V4Mn5O12 (C2/c) by PBEsol+SOC → average DOS within approximately ±0.4 eV of the Fermi level 0.641 states/eV per atom, maximum atom-resolved spin moment 4.304 μ_B, maximum on-site orbital magnetic moment (absolute value) 0.043 μ_B
Y2Ni3ZnGe4 (P-4m2), P = 16 GPa by r2SCAN meta-GGA → calculated VBM–CBM gap 0.00 eV
CVMo (P3m1) by r2SCAN meta-GGA → a-axis lattice constant 2.974 angstrom, cell parameter along the c axis 13.74 angstrom, ρ 7.522 g/cc, mean nearest-neighbor separation 2.063 angstrom
Nb5Fe (C2/m), on the lattice of Zr5Fe by DFT (PBEsol) → net magnetization 0.13 Bohr magnetons per atom
Au9In3Bi2Sb (R3), at 8 GPa by SevenNet-l3i5 (machine-learned potential) → volume per atom 21.5 Å3/atom
LuCo3CuC (P6/mmm), +0.8% uniaxial strain along [0001] by r2SCAN meta-GGA → calculated VBM–CBM gap 0.00 eV
TiNbO4 (I-4m2) by SevenNet-l3i5 (machine-learned potential) → volume per atom 12.7 Å3/atom
LiTcO4 (Cmcm) by HSE06 hybrid DFT (remark: doubtful: two programs disagree under PBEsol) → formation energy -1.68 eV atom⁻¹
defect chalcopyrite HgGa2Se4 (I-4), +3% uniaxial strain along [001], other dimensions held by GLLB-SC → calculated minimum direct energy gap 1.788 eV [lab value: unstrained HgGa2Se4 (thiogallate, I-4): smallest direct gap 1.95 eV (300 K, optical)]
CaAu2Si2 (I4/mmm) by OFR2 → average DOS within approximately ±0.2 eV of the Fermi level 0.276 states/eV per atom
ordered GeSe0.5Te0.5, freestanding sheet, biaxial strain ε∥ = +0.75% by GW (G0W0 from r2SCAN) → calculated VBM–CBM gap 1.08 eV
Mg2AgAlSe4 (I-42m) by DFT (PBEsol) → volume per atom 25.1 Å3/atom
NpCo2 (Fd-3m), +2.25% (001) biaxial strain by DFT (PBEsol) → net magnetization 0.68 Bohr magnetons per atom
Al2PAs (R3m), -1.6% biaxial strain in the (10-10) plane by mBEEF → volume per atom 21.1 Å3/atom
Fe6CoSi7 (P4/mmm) by PET-OMat-S (machine-learned potential) → B0 230 GPa
Ta2Ir5RuSi4 (I4/mmm) by HSE06 hybrid DFT → average DOS within approximately ±0.4 eV of the Fermi level 0.253 states/eV per atom
Ag2PbSSe2 (Cmc21) by PET-OMAD-S (machine-learned potential) → lowest optical phonon frequency at Γ (imaginary shown as negative) 22.62 1/cm
CH7N7O4 (Pc) by r2SCAN meta-GGA → calculated VBM–CBM gap 2.66 eV
Sc6TeO12 (R-3), at 12 GPa by evGW@r2SCAN → calculated minimum direct energy gap 7.182 eV, median optical excitation energy 11.81 eV
CSe2 (carbon diselenide) (Pa-3), P = 6 GPa by rVV10 → volume per atom 22.1 Å3/atom
Ti3VCrN5 (R3m), +1% biaxial strain in the (0001) plane by HSE06 hybrid DFT (remark: doubtful: the cell isn't fully relaxed) → average DOS within approximately ±0.2 eV of the Fermi level 0.210 states/eV per atom, spin polarization around the Fermi energy -31.02 %, maximum atom-resolved spin moment 2.533 μ_B, E_strain 3.552 meV/atom, mean in-plane stress (negative in compression) 5.948 GPa
MoNi2Si2 (I4/mmm) by DFT-LDA (remark: doubtful: it includes the strain energy of another functional's geometry) → formation energy -0.43 eV atom⁻¹
Ta3V7FeAl (P3m1) by SevenNet-0 (machine-learned potential) → Voigt–Reuss–Hill shear modulus 41.99 GPa, polycrystalline Young's modulus (Hill) 118.2 GPa, single-crystal elastic constant C11 266.2 GPa, single-crystal elastic constant C12 186.1 GPa, single-crystal elastic constant C13 179.9 GPa, single-crystal elastic constant C33 281.1 GPa
Ta2Sn2S6TeSe (Cm) by r2SCAN meta-GGA → d_avg (Sn site to first-shell neighbours) 2.827 angstrom
In3Ga3Se4Te2, freestanding sheet by PBE0@PBE → calculated VBM–CBM gap 2.64 eV
Ti2In (Cmcm) by rMS-RPBEl → average DOS within approximately ±0.2 eV of the Fermi level 0.896 states/eV per atom
Nb3Cu (Cmmm), lattice parameters set to V3Cu values by r2SCAN meta-GGA → calculated VBM–CBM gap 0.00 eV
In3Al5P6As2 (R3m) by PET-OMAD-S (machine-learned potential) → lowest optical phonon frequency at Γ (imaginary shown as negative) 31.00 1/cm
Sc8AsP3Te4 (R-3m) by r2SCAN meta-GGA → average DOS within approximately ±0.4 eV of the Fermi level 0.428 states/eV per atom
Cu2AuGaSe4 (I-42m), +2% biaxial strain in the (100) plane by DFT-LDA (remark: doubtful: the average over energy may be far from the value at the Fermi level itself, and can even change the other way) → average DOS within approximately ±0.2 eV of the Fermi level 0.606 states/eV per atom
ordered Sn0.5Ge1.5C3 (I-4m2) by PET-OMAD-S (machine-learned potential) → formation energy 0.85 eV atom⁻¹
Pt3PdIn2 (P4/mmm) by PET-MAD-S 1.6 (machine-learned potential) → lowest optical phonon frequency at Γ (imaginary shown as negative) 50.28 1/cm